Calculated properties

## Cu [Fm-3m], complex of an interstitial N atom and a substitutional S_Cu defect, 108-site cell, 2.74 Å separation, no common host neighbours, N with 5 Cu neighbours
r²SCAN results
S off-site displacement: 0.70 Å